DFT results

1. a vacancy of W in free-standing monolayer 2H-WSe2: dielectric-dependent range-separated hybrid r²SCAN (remark: such values missed their lab check) charge-state transition level (+1/0) referenced to the VBM 0.37 eV, charge-state transition level (+1/0) under the CBM 2.20 eV, defect level ε(+1/0) with respect to the vacuum level -5.39 eV, charge-state transition level (0/−1) referenced to the VBM 1.38 eV, charge-state transition level (0/−1) under the CBM 1.20 eV, defect level ε(0/-1) with respect to the vacuum level -4.39 eV
2. 4H-SiC, interstitial Ti, charge-state-specific ground-state geometry: DFT-r2SCAN (remark: the spin is unsure; not checked against measurements) charge-state transition level (+1/0) referenced to the VBM 2.21 eV, pressure dependence of the (+1/0) level above EV, d(ET − EV)/dP 2 meV/GPa, pressure coefficient of the depth of the (+1/0) charge transition level below the conduction band edge 0 meV/GPa
3. substitutional Hf on the Mo site with an adjacent H adatom in freestanding single-layer 2H-MoS2: r²SCAN+rVV10 with spin–orbit coupling (remark: the same atoms are lower as another defect; such values missed their lab check) charge-state transition level (+1/0) referenced to the VBM -0.22 eV, charge-state transition level (+1/0) under the CBM 1.95 eV, defect level ε(+1/0) with respect to the vacuum level -6.34 eV, charge-state transition level (0/−1) referenced to the VBM 0.69 eV, charge-state transition level (0/−1) under the CBM 1.04 eV, defect level ε(0/-1) with respect to the vacuum level -5.44 eV
4. cubic Sc2O3 [Ia-3], In on Sc's site, on the 8a site with 6 O neighbours at a mean 2.12 Å: r²SCAN with HSE06 band edges (remark: the host's gap may be too narrow) charge-state transition level (0/−2) referenced to the VBM 5.18 eV, charge-state transition level (0/−2) under the CBM 0.51 eV
5. isolated F adatom on an unsupported 1T-ZrSe2 monolayer: rev-vdW-DF2 (remark: a shallow level, mostly set by the cell's size; depends on the cell's size; such values missed their lab check) charge-state transition level (0/−1) referenced to the VBM 0.15 eV, charge-state transition level (0/−1) under the CBM 0.31 eV, defect level ε(0/-1) with respect to the vacuum level -5.61 eV
6. InGaZnO4 [P2/m], W on In's site next to interstitial H, with its cations ordered, on the In site with 6 O neighbours at a mean 2.19 Å, net spin 1 μB at charge +3 and 2 μB at charge +2: DFT-HSE06 (remark: the pair isn't bound at some charges) charge-state transition level (+3/+2) referenced to the VBM 2.44 eV, charge-state transition level (+3/+2) under the CBM 0.58 eV
7. rutile (TiO2), Y on the Ti site: DD-RSH-CAM (remark: this method missed its lab check) charge-state transition level (+1/−1) referenced to the VBM 0.94 eV, charge-state transition level (+1/−1) under the CBM 3.15 eV
8. diamond cubic Si [Fd-3m], Te on Si's site next to a vacancy of Si, net spin 1 μB at charge -1 and 0 μB at charge -2: HISS (remark: it has rearranged away from the named sites; this method missed its lab check) charge-state transition level (−1/−2) referenced to the VBM 1.40 eV, charge-state transition level (−1/−2) under the CBM 0.02 eV
9. Zr_S in free-standing monolayer 1T-ZrS2: rev-vdW-DF2 (remark: a carrier spreads over the cell; the same atoms are lower as another defect; such values missed their lab check) charge-state transition level (+1/0) referenced to the VBM 0.80 eV, charge-state transition level (+1/0) under the CBM 0.34 eV, defect level ε(+1/0) with respect to the vacuum level -5.79 eV, charge-state transition level (0/−1) referenced to the VBM 1.38 eV, charge-state transition level (0/−1) under the CBM -0.25 eV, defect level ε(0/-1) with respect to the vacuum level -5.21 eV
10. CuAu-ordered GaAlAs2 [P-4m2], Ge on As's site, an ordered alloy: DFT-HSE06 (remark: may be too deep; not checked against measurements) charge-state transition level (0/−1) referenced to the VBM 0.26 eV, charge-state transition level (0/−1) under the CBM 1.58 eV
11. Al7GaN8 [Cm], Zn on the Al site, atomically ordered alloy, substitution at the 2a Wyckoff site, 4 neighbouring N atoms, average site–N distance 1.90 Å: DFT-HSE06 (remark: the host's gap may be too narrow; not checked against measurements) charge-state transition level (0/−1) referenced to the VBM 0.82 eV, charge-state transition level (0/−1) under the CBM 4.41 eV
12. Pb on W's site in free-standing monolayer 2H-WS2: r²SCAN+rVV10 with spin–orbit coupling (remark: such values missed their lab check) charge-state transition level (−1/−2) referenced to the VBM 1.79 eV, charge-state transition level (−1/−2) under the CBM -0.08 eV, defect level ε(-1/-2) with respect to the vacuum level -3.93 eV
13. cubic Y2O3 [Ia-3], F on O's site next to interstitial H, in its lowest form at each charge: DD-r²SCAN (remark: the pair may not be bound; not checked against measurements) charge-state transition level (+2/0) referenced to the VBM 3.81 eV, pressure dependence of the (+2/0) level above EV, d(ET − EV)/dP -2 meV/GPa, pressure coefficient of the depth of the (+2/0) charge transition level below the conduction band edge 32 meV/GPa
14. GaP, interstitial Ta: DFT-HSE06 (remark: a lower state may be missing; spin-orbit coupling matters here, and is left out; less sure for a partly filled d or f shell; this method missed its lab check) charge-state transition level (+2/+1) referenced to the VBM 1.01 eV, charge-state transition level (+2/+1) under the CBM 1.25 eV, charge-state transition level (+1/0) referenced to the VBM 1.47 eV, charge-state transition level (+1/0) under the CBM 0.79 eV, charge-state transition level (0/−1) referenced to the VBM 1.94 eV, charge-state transition level (0/−1) under the CBM 0.32 eV
15. ferroelectric orthorhombic HfO2, oxygen divacancy (V_O–V_O), charge-state-specific ground-state geometry: DD-r²SCAN (remark: the pair may not be bound; a doubtful electronic state; not checked against measurements) charge-state transition level (+2/+1) referenced to the VBM 4.13 eV, pressure dependence of the (+2/+1) level above EV, d(ET − EV)/dP -12 meV/GPa, pressure coefficient of the depth of the (+2/+1) charge transition level below the conduction band edge 23 meV/GPa
16. β-Si3N4 [P63/m], interstitial Rh, net spin 1 μB at charge 0 and 0 μB at charge -1: DFT-r2SCAN (remark: this method missed its lab check) charge-state transition level (0/−1) referenced to the VBM 3.08 eV, charge-state transition level (0/−1) under the CBM 1.91 eV
17. HfSiO4 [I41/amd], interstitial Cl: r²SCAN with HSE06 band edges (remark: a lower state may be missing; a charge may not be stable; the host's gap may be too narrow) charge-state transition level (+1/0) referenced to the VBM 2.61 eV, charge-state transition level (+1/0) under the CBM 4.64 eV
18. a-Ga-Zn-O (Ga:Zn = 1:5) containing an O_i defect, at a site where it rests at charge 0 as a peroxide ion, with O bonded to Zn at 1.97 Å, Zn at 2.26 Å, Zn at 2.31 Å, Zn at 2.35 Å, and O bonded to Zn at 2.01 Å, Zn at 2.16 Å: DFT-r2SCAN (remark: a learned potential made the glass; not checked against measurements, and a related check on crystals missed; one site in one model) charge-state transition level (0/−2) referenced to the VBM 0.52 eV
19. adatom of F on the S face of free-standing Janus 2H-MoSSe monolayer: DFT-HSE06 (remark: such values missed their lab check) charge-state transition level (+1/0) referenced to the VBM 1.05 eV, charge-state transition level (+1/0) under the CBM 1.05 eV, defect level ε(+1/0) with respect to the vacuum level -5.01 eV, charge-state transition level (0/−1) referenced to the VBM 1.58 eV, charge-state transition level (0/−1) under the CBM 0.52 eV, defect level ε(0/-1) with respect to the vacuum level -4.49 eV
20. Al7ScN8 [Cm], Fe on the Al site, atomically ordered alloy, substitution at the 2a Wyckoff site, 4 neighbouring N atoms, average site–N distance 1.91 Å: DFT-HSE06 (remark: less sure for a partly filled d or f shell; a charge may not be stable; the host's gap may be too narrow; this method missed its lab check) charge-state transition level (+2/+1) referenced to the VBM 0.03 eV, charge-state transition level (+2/+1) under the CBM 5.35 eV, charge-state transition level (−1/−2) referenced to the VBM 5.30 eV, charge-state transition level (−1/−2) under the CBM 0.08 eV
21. zinc-blende BP [F-43m], interstitial N: DFT-HSE06 (remark: a lower state may be missing; this method missed its lab check) charge-state transition level (+1/−1) referenced to the VBM 1.13 eV, charge-state transition level (+1/−1) under the CBM 0.83 eV
22. Mo vacancy in freestanding monolayer 2H-MoTe2: r²SCAN+rVV10 (remark: such values missed their lab check) charge-state transition level (−1/−2) referenced to the VBM 1.49 eV, charge-state transition level (−1/−2) under the CBM -0.32 eV, defect level ε(-1/-2) with respect to the vacuum level -3.58 eV
23. α-BeO, Si on the Be site: r²SCAN with HSE06 band edges (remark: an unsure finite-size correction; a charge may not be stable; the host's gap may be too narrow) charge-state transition level (−2/−3) referenced to the VBM 8.56 eV, charge-state transition level (−2/−3) under the CBM 1.01 eV
24. ZrHfO4 [P21], Si on the Hf site, ordered alloy: G0W0@r²SCAN + r²SCAN relaxation energies (remark: a charge may not be stable; the host's gap may be too narrow; not converged with the cell's size; not checked against measurements) charge-state transition level (−1/−2) referenced to the VBM 5.13 eV
25. h-BN [P63/mmc], vanadium (V, which isn't a vacancy) on B's site: r²SCAN+rVV10 with HSE06 band edges (remark: less sure for a partly filled d or f shell; the host's gap may be too narrow; this method missed its lab check) charge-state transition level (+1/0) referenced to the VBM 2.23 eV, charge-state transition level (+1/0) under the CBM 3.28 eV, charge-state transition level (0/−1) referenced to the VBM 4.49 eV, charge-state transition level (0/−1) under the CBM 1.03 eV
26. hexagonal La2O3 [P-3m1], Mo on the La site: DFT-HSE06 (remark: less sure for a partly filled d or f shell; r2SCAN misplaces the host's 4f levels; the host's gap may be too narrow) charge-state transition level (−1/−2) referenced to the VBM 4.32 eV, charge-state transition level (−1/−2) under the CBM 0.95 eV
27. β-Ga2O3 [C2/m], interstitial O next to interstitial O, in its lowest form at each charge: DD-r²SCAN (remark: not checked against measurements) charge-state transition level (+2/0) referenced to the VBM 1.93 eV, pressure dependence of the (+2/0) level above EV, d(ET − EV)/dP 5 meV/GPa, pressure coefficient of the depth of the (+2/0) charge transition level below the conduction band edge 40 meV/GPa
28. I_S in free-standing monolayer 1T-SnS2: dielectric-dependent range-separated hybrid r²SCAN (remark: such values missed their lab check) charge-state transition level (+1/0) referenced to the VBM 2.56 eV, charge-state transition level (+1/0) under the CBM 1.02 eV, defect level ε(+1/0) with respect to the vacuum level -5.46 eV
29. rhombohedral AlLaO3, Sn on the Al site: DD-RSH-CAM + a hydrogenic model with r²SCAN's band mass (remark: r2SCAN misplaces the host's 4f levels; the host's gap may be too wide; this method missed its lab check) charge-state transition level (+1/0) referenced to the VBM 6.37 eV, charge-state transition level (+1/0) under the CBM 0.01 eV
30. interstitial Hf inside the layer in free-standing monolayer 1T-HfSe2: rev-vdW-DF2 (remark: a carrier spreads over the cell; such values missed their lab check) charge-state transition level (+2/+1) referenced to the VBM 0.10 eV, charge-state transition level (+2/+1) under the CBM 0.46 eV, defect level ε(+2/+1) with respect to the vacuum level -5.59 eV
31. AlN, vacancy on the Al sublattice, spin magnetic moments of 3 and 2 μB in charge states 0 and -1, respectively: HISS (remark: this method missed its lab check) charge-state transition level (0/−1) referenced to the VBM 2.44 eV, charge-state transition level (0/−1) under the CBM 4.18 eV
32. sinoite (Si2ON2), La on the Si site: G0W0@r²SCAN + r²SCAN relaxation energies (remark: the carriers may be the host's own; less sure for a partly filled d or f shell; the host's gap may be too narrow; not converged with the cell's size; not checked against measurements) charge-state transition level (0/−1) referenced to the VBM 2.24 eV